DFT results

At the r2SCAN level, Hf4Ni3 [P6/mmm] (constrained to the Ta4Ni3 lattice) shows a B_0 of 229 GPa.

According to rVV10, Au2BiSe [R-3m] (remark: doubtful: it includes the strain energy of another functional's geometry) has a ΔH_f of 0.0 eV/atom.

At the PBEsol level, Ni2O7V2 [C2/c] (constrained to the Zn2V2O7 lattice) shows a largest local magnetic moment (spin contribution) of 1.499 μB.

At the HSE06 level, NbZrW2C4 [Imma] (Imma order with 46% unlike pairs) shows an electronic density of states near the Fermi level (within about 0.4 eV) of 0.284 states/eV per atom.

According to r2SCAN, ordered Mg0.5Hg0.5PbP2 [I-4] has a ΔH_f of 0.0 eV/atom.

According to r2SCAN, CsNa2Se4Ta [I-42m] has a ΔH_f of -1.3 eV/atom.

According to PBEsol, ordered AuScTe0.25Se1.75 [Pm] has a volume of 26 Å^3/atom.

According to r2SCAN+rVV10, W3B4 [Immm] has a ΔH_f of -0.3 eV/atom.

According to SCAN, Zr8C4S [P-4m2] has a theoretical E_gap of 0.0 eV.

At the PBEsol level, ZnInPS [R3m] shows a softest optical mode frequency at q = 0 (negative if unstable) of 58.08 cm⁻¹.

According to PBEsol, Br2Cl4Cs2Te [I4/mmm] has a C13 of 7.85 GPa, a C33 of 16.44 GPa, a C44 of 7.27 GPa, a Poisson's ratio from the Hill-averaged bulk and shear moduli of 0.262, a speed of sound (longitudinal, polycrystalline) of 2.221 km/s and a transverse elastic wave velocity in the polycrystal of 1.261 km/s.

At the evGW0@r2SCAN level, ClFH4Rb6 [C2/m] shows a theoretical min. direct gap of 6.155 eV.